Crystal & Space group & Case & Method & Remark & Result \\
\hline
CsRbPdH2 & R3m & - & HSEsol & - & calculated smallest direct gap 2.761 eV \\
Rb2Na2MgZn3As4 & Fmm2 & at 3 gigapascals & DFT-PBEsol & - & lowest optical phonon at the zone centre (negative if imaginary) 74.26 cm⁻¹ \\
CuCrSe2 & R3m & - & PET-OMat-S (machine-learned potential) & without LO-TO splitting & top optical phonon 271 cm⁻¹ \\
NbPt2 & Immm & - & DFT-PBEsol & - & density of states within about 0.2 eV of the Fermi level 0.531 states/eV per atom; mean Fermi velocity 6.272 10⁵ m/s; shear modulus (Hill average) 124.2 GPa; Young's modulus (Hill average) 324.0 GPa; Poisson's ratio (Hill average) 0.304; longitudinal speed of sound in a polycrystal 5.059 km/s \\
Mo2H & I41/amd & - & DFT-r2SCAN & doubtful & resistivity at 300 K 88 μΩ cm \\
Ti4Ir & I4/m & - & DFT-r2SCAN & - & lowest optical phonon at the zone centre (negative if imaginary) 148.7 cm⁻¹ \\
Ca4TeSBr2 & P2/m & - & optPBE-vdW & - & density of states within about 0.4 eV of the Fermi level 0.511 states/eV per atom \\
CuAl3As2Te2 & P-4m2 & - & DFT-r2SCAN & - & volume 25 Å³ per atom \\
FeBr4 & Cmmm & - & DFT (LDA) & - & net moment 0.0 μB per atom \\
Mg3GeN & Pm-3m & - & DFT-r2SCAN & - & volume 15 Å³ per atom \\
AgZrTa & Cmme & - & DFT-HSE06 & - & calculated band gap 0.0 eV \\
TaCoIr2 & I-4m2 & - & MACE-MPA-0 (machine-learned potential) & - & volume 14 Å³ per atom \\